First-principles data

Crystal  Symmetry  Functional  Remark  Energy of mixing ΔE$_{mix}$ (reference states: ReMoO$_{6}$ and ReCrO$_{6}$, both in space group P4/mmm) [meV/atom]
Re$_{2}$CrMoO$_{12}$  I4/mmm  PET-OMAD-S (machine-learned potential)  doubtful: the cell and its end members may not have kept one structure  -12.98